First-principles data

r2SCAN ΔSCF on r2SCAN+rVV10 geometries run on pristine copper (111) substrate, Ge atom (bonded to 3 Cu of the surface) of reacted GeH2 (split into Ge (on Cu) and 2 × H (on Cu)), coverage = 1.14/nm2 (remark: its lab check passed, but had no case like this; a 3p hole stands in for the 3d one; other products may be lower) finished: binding energy of the Ge 3d5/2 photoemission line (zero at the Fermi level, calibrated using one measured line) = 28.24 eV
ωB97M-V//ωB97X-D3(BJ) run on removal of one neutral oxygen atom from BO2⁺ in vacuum to leave BO⁺ (remark: not checked against measurements) finished: fragmentation energy at 0 K = 5.66 eV
DFT-HSE06 run on tetragonal BaTiO3 [P4mm], interstitial Mg (remark: the perfect host is probably unstable at 0 K) finished: shortest Mg–O bond length, q = +2 = 1.92 Å
DFT-r2SCAN run on In-Ga-Zn oxide (amorphous, 1:3:2 metal atomic ratio), O atom (bonded to 1 In, 1 Ga and 2 Zn; to 1 In, 1 Ga and 1 Zn without the defect; 2.87 Å from the defect) at an O vacancy holding two H (charge 0; as two H on metals; the missing O was bonded to 2 In, 1 Ga and 1 Zn; nearest metals In at 1.6 Å, Ga at 1.8 Å, Zn at 2.7 Å, In at 3.3 Å and Ga at 3.8 Å) (remark: not checked against measurements; a learned potential made the glass; the structure isn't a minimum in HSE06; includes a lasting rearrangement of the glass; with the core hole its sign may differ) finished: O 1s BE shift (initial state only) vs. mean O BE of the defect-free film = 0.17 eV, O 1s binding energy shift in the initial-state approximation, relative to the same atom without the defect = 0.33 eV
PBE0-D3(BJ)//ωB97X-D3(BJ) run on gaseous MoCpH, name: (cyclopentadienyl)hydridomolybdenum (remark: not checked against measurements; a ground state's spin is unsure) finished: VIE = 6.50 eV, adiabatic ionization energy = 6.26 eV, EA (vertical) = 0.43 eV, EA_adiab = 0.87 eV
DFT-HSE06 run on Si adatom on a freestanding 2H-MoTe2 monolayer (remark: the same atoms are lower as another defect; not checked against measurements) finished: binding energy of the free neutral atom to the sheet (positive if bound) = 1.12 eV
HISS run on V_O near the a-Al2O3/a-InGaZn4O7 interface, interface 1, depth 4.1 Å into a-Al2O3, first shell of 3 Al, Fermi energy at the a-InGaZn4O7 VBM, molecular O2 as reference (remark: one site in one model; not converged with the cell's size; not checked against measurements) finished: E_f (q = 0) = 6.31 eV
harmonic transition-state theory on r2SCAN+rVV10//rev-vdW-DF2 run on *MoCl5 → *MoCl4 + *Cl on Mo(110) predosed with silicon to 10.7 atoms nm⁻², cell cross-section 1.12 nm^2 (remark: the same calculation in rev-vdW-DF2 missed its lab check on clean surfaces' barriers; no saddle, as the path falls straight to the products; may be too fast, as any rise to the separated fragments isn't counted) finished: log10 of the reactive uptake coefficient per gas-surface collision at T = 300 °C = 0.0
DFT-r2SCAN run on In-Ga-Zn oxide (amorphous, 1:1:4 metal atomic ratio), 12 O atoms (those within 4 Å of the defect) at an O vacancy holding one H (charge +1; as H on metal; the missing O was bonded to 1 Ga and 3 Zn; nearest metals Ga at 1.7 Å, Zn at 1.9 Å, Zn at 2.5 Å, Zn at 2.6 Å and Zn at 3.2 Å) (remark: not checked against measurements; a learned potential made the glass; includes a lasting rearrangement of the glass; without the cell's charged background, about 0.2 eV higher per unit of positive charge) finished: average defect-induced change in the initial-state O 1s binding energy of the same atoms = 0.03 eV
r2SCAN+rVV10 run on RuCp2 adsorbed on a free monolayer of h-BN, molecular adsorption, coverage 0.74 nm⁻² (remark: not checked against measurements) finished: adsorption energy, negative when adsorption is favourable = -0.45 eV
DFT-r2SCAN run on In-Ga-Zn oxide (amorphous, 2:1:2 metal atomic ratio), Ga atom (neighbours O at 1.83, 1.84, 1.85 and 1.87 Å; nearest metal Zn at 3.07 Å), sample 3, generated by quenching, no defect introduced (remark: not checked against measurements; a learned potential made the glass) finished: Ga 1s BE shift (initial state only) vs. mean Ga BE of the defect-free film = -0.02 eV
r2SCAN+rVV10 run on antipolar orthorhombic Pbca HfO2 with a cerium cation fraction of 6.25%, lattice-matched to the polar phase's (001) plane under -3% biaxial strain, own minimum-energy orientation, cation disorder from a single Hf30Ce2O64 SQS finished: ECN(Ce) = 6.7, d_mean(Ce), bond length = 2.251 Å, ECN(Hf) = 6.8, d_mean(Hf), bond length = 2.130 Å, ECN(O) = 3.4, d_mean(O), bond length = 2.133 Å
transition-state theory on r2SCAN+rVV10 run on amorphous TiO2 with 4.1 OH/nm², bis(ethylcyclopentadienyl)ruthenium adsorbed on a full inhibitor layer of acetic acid (bound by AcOH + OH* → C2H3O2* + H2O; 4.1 per nm²), simulation cell cross-section 1.46 nm² (remark: not checked against measurements; one patch of a glass that a learned potential made; with estimated vibrations) finished: Arrhenius parameter Ea of molecular desorption at 250 °C = 0.87 eV, log10 A (s⁻¹), molecular desorption, 250 °C = 18.2, lg(k_des/s⁻¹), molecular desorption, T = 150 °C = 7.9, lg(k_des/s⁻¹), molecular desorption, T = 250 °C = 9.9, lg(k_des/s⁻¹), molecular desorption, T = 350 °C = 11.2
optB88-vdW//rev-vdW-DF2 run on Ir(CH3C(O)CC(CH3)O)(C2H4)2* → Ir(C2H4)2* + CH3C(O)CC(CH3)O* on Ir(111) (remark: the same calculation in rev-vdW-DF2 missed its lab check; no saddle, as the path falls straight to the products; the top lies below the separated reactants or products) finished: activation energy along the proposed path, from the adsorbed reactant = -0.13 eV
DFT-r2SCAN run on V_O near the a-HfO2/a-InGa3Zn2O8 interface, a-InGa3Zn2O8 side, 6.3 Å from interface 1, local coordination 2 Ga + 1 In, Fermi level at the valence band maximum of a-InGa3Zn2O8, O2 molecule reference (remark: one site in one model; not checked against measurements) finished: E_f (q = +1) = 3.30 eV, E_f (q = 0) = 3.89 eV
ωB97X-D3(BJ) run on gaseous MnMe(CO)4, name: tetracarbonyl(methyl)manganese finished: zero-point energy = 1.910 eV
ωB97X-D3(BJ) run on the gas-phase reaction MoH2Cp2 + SiH3OH → MoH(OSiH3)Cp2 + H2, second reactant: a molecular model of a lone silanol, in its smallest model; surface modeled: silica finished: d(Mo-H) for the reacting bond of reactant 1 = 1.67 Å, Mayer bond order of the reacting Mo-H bond in the first reactant = 0.84, Hirshfeld charge q_Mo in reactant 1 = 0.35 e, H–O interatomic distance for the bond undergoing reaction in the second reactant = 0.96 Å, Mayer bond order of the second reactant's reacting hydrogen–oxygen bond = 0.94
rev-vdW-DF2//r2SCAN+rVV10 run on N2H4 on a-Al2O3 with 7.2 F per nm², molecular adsorption, coverage 0.90 nm⁻² (remark: not checked against measurements; one small patch, and a learned potential made the glass; the surface is metastable, as it has a lower form) finished: adsorption energy, negative when adsorption is favourable = -1.76 eV
transition-state theory on r2SCAN+rVV10 run on AlN(0001), with NH2 on three in four of the top Al atoms and NH3 on the rest, dicarbonyl(methylcyclopentadienyl)(nitrosyl)molybdenum adsorbed, 1.00 nm² cell (remark: not checked against measurements; the polar slab has an unscreened field) finished: Arrhenius parameter Ea of molecular desorption at 250 °C = 0.59 eV, log10 A (s⁻¹), molecular desorption, 250 °C = 17.7, lg(k_des/s⁻¹), molecular desorption, T = 150 °C = 10.7, lg(k_des/s⁻¹), molecular desorption, T = 250 °C = 12.0, lg(k_des/s⁻¹), molecular desorption, T = 350 °C = 12.9
DFT-PBEsol run on alpha-quartz SiO2 [P3221], interstitial Na, in the lowest form on its migration path (remark: not checked against measurements) finished: lowest of the three principal elastic dipole components, charge +1, Fermi level pinned to the VBM (positive = lattice dilation) = 0.6 eV, P2 (principal elastic dipole components ordered P1 ≤ P2 ≤ P3, positive = expansive), q = +1, EF = E_VBM = 1.3 eV, P1 in the +1 charge state for EF = Ev (elastic dipole principal values ordered P1 ≥ P2 ≥ P3, positive for dilatation of the crystal) = 6.4 eV
r2SCAN+rVV10 run on fluorinated β-Ga2O3(010) with 11.6 F/nm², reaction Ga(CO)* + CO(g) → Ga(CO)2* at a top Ga atom (originally bonded to 3 F and 2 O), 1.37 nm^2 surface supercell (remark: not checked against measurements; a state may be metastable; the surface is metastable, as it has a lower form) finished: reaction energy of the ligand's uptake = 0.18 eV
r2SCAN+rVV10 run on amorphous HfO2 with 6.7 OH per nm², reaction Hf(NMe2)4 → HfC8H24N4(H)* (in which the surface's O-H bond parts, with what it took from the surface in brackets; Hf(NMe2)4 = tetrakis(dimethylamido)hafnium) at a full inhibitor layer of bis(dimethylamino)dimethylsilane (bound by SiMe2(NMe2)2 + H* → SiC4H12N* + C2H7N; 1.7 per nm²), 1.19 nm² cell (remark: one patch of a glass that a learned potential made) finished: transition-state Bader charge of the reacting O atom = -1.32 e, transition-state Bader charge of the reacting H atom = 0.56 e, transition-state Bader charge of the reacting N atom = -1.23 e
HSE06 on r2SCAN geometries run on low-density amorphous InGaZnO4 (4.75 g/cm³), In atom (bonded to 5 O; 3.74 Å from the defect) at an O vacancy holding two H (charge +2; as one H on metal and a hydroxyl; the missing O was bonded to 2 In, 1 Ga and 1 Zn; nearest metals Zn at 2.0 Å, Ga at 2.1 Å, In at 2.6 Å, In at 2.7 Å and Ga at 3.3 Å) (remark: such values missed their lab check, which had only other elements; a learned potential made the glass) finished: ¹¹⁵In C_Q = 234 MHz
transition-state theory on r2SCAN+rVV10 (no better than guessing on published processes) run on bare W(110) as against amorphous SiO2 with 4.1 × 10¹⁴ OH/cm², initial uptake of MoCl5 after the inhibitor dichlorodimethylsilane (100 Pa; a layer with a one-molecule gap in each cell wherever it stays), precursor pressure of 10 Pa (remark: this method missed its lab check on sticking probabilities; first steps on ideal surfaces, not a film's selectivity; one patch of a glass that a learned potential made; the slab has a lower form; this approach missed its lab check on selectivity; uptake on SiO2 may be too low; uptake on W(110) may be too high) finished: log10 uptake rate on W(110) minus log10 uptake rate on SiO2 at 250 °C = 1.0, log10 uptake rate on W(110) minus log10 uptake rate on SiO2 at 400 °C = 1.8
DFT-r2SCAN run on Ni_Al at the (101)[010] symmetric tilt grain boundary in θ-CuAl2, replacing Al at the most compressed boundary site, coverage of one solute atom per 0.92 nm² (remark: not checked against measurements; a lower structure of the clean boundary exists) finished: segregation energy E_seg (zero: solute substituting in bulk CuAl2, negative: bound) = -0.85 eV
r2SCAN+rVV10 run on non-crystalline Si4O5N2, reaction Si-N + HF → Si-F + H-N of one molecule with one Si-N bond, pre-reaction complex at one 1.62 Å bond chosen for a low-energy transition state, attacked Si bonded to 4 N, leaving N bonded to 2 Si, Si–N–Si angle 142° (remark: a learned potential made the glass) finished: partial charge of the attacked silicon from Bader analysis = 3.10 e, net atomic charge of the leaving N from Bader analysis = -2.21 e, q_Bader(F of the molecule) = -0.80 e, Bader charge q(H) of the transferred atom = 0.72 e
rev-vdW-DF2 run on Ru in place of one Al atom in the top plane of the Al/Co-terminated CoAl(110) surface (remark: this method missed its lab check on pure metals; magnetic, but relaxed without spin; reference state: magnetic, but relaxed without spin) finished: seg. energy (ref. like site at depth 4.1 Å, negative favors this site) = -0.47 eV
ωB97X-D3(BJ) run on transition state of the gas-phase oxidative addition Ir(Me-amd)(CO)2 + HCl → IrH(Me-amd)Cl(CO)2, singlet path; Me-amd: N,N'-dimethylacetamidinate finished: bond-breaking Cl···H distance = 1.78 Å, Mayer bond order (MBO) of the Cl–H bond being broken = 0.32, bond-forming Ir···Cl distance = 2.71 Å, Mayer bond order (MBO) of the Ir–Cl bond being formed = 0.40, bond-forming Ir···H distance = 1.60 Å, Mayer bond order (MBO) of the Ir–H bond being formed = 0.64
a collision-limit estimate on r2SCAN-D4//PBE0-D3(BJ) run on the gas-phase reaction SnCl2(AsH3) → SnCl2 + AsH3 (remark: not checked against measurements; at the collision or kT/h limit) finished: log10 k∞ (s⁻¹), upper bound, 300 °C = 13.1
DFT-r2SCAN run on In-Ga-Zn oxide (amorphous, 5:1:6 metal atomic ratio), In atom (bonded to 5 O; to 6 O without the defect; 3.68 Å from the defect) at an O vacancy (charge +2; the missing O was bonded to 1 In, 1 Ga and 1 Zn; nearest metals Zn at 2.4 Å, Ga at 2.7 Å, In at 2.8 Å, Zn at 3.2 Å and Zn at 3.3 Å) (remark: such values missed their lab check, which had only other elements; a learned potential made the glass) finished: ¹¹⁵In C_Q = 141 MHz, quadrupolar asymmetry = 0.46
r2SCAN+rVV10 run on short-circuited Mo(110)/Pca2_1-Hf0.5Zr0.5O2(001)/Mo(110) heterostructure, 8 cation planes thick, ordered alloy, bcc Mo strained to fit the film, abrupt single-domain model, polarization counted from cubic fluorite, polarized from bottom to top, with one O vacancy in the outermost layer at the bottom interface, one per 79 Å², neutral cell, planes counted from the interface that the polarization points away from (remark: not checked against measurements) finished: band shift due to the defect at cation plane 1, relative to EF = 0.04 eV, band shift due to the defect at cation plane 2, relative to EF = -0.05 eV, band shift due to the defect at cation plane 3, relative to EF = -0.05 eV, band shift due to the defect at cation plane 4, relative to EF = -0.04 eV, band shift due to the defect at cation plane 5, relative to EF = -0.02 eV, band shift due to the defect at cation plane 6, relative to EF = -0.01 eV
r2SCAN on HSE06 geometries run on β-silicon nitride, pair made of silicon-site phosphorus and nitrogen-site oxygen, charge -1, spin 1/2, on the N site with 3 Si at a mean 1.73 Å, about C1 symmetry, nucleus: N with 3 Si at 1.72 to 1.74 Å, 3.03 Å from the atom with the most spin (remark: this charge is never the stable one) finished: ¹⁴N quadrupole coupling constant e²qQ/h = -2.42 MHz, Voronoi spin population of the atom = 0.044 electrons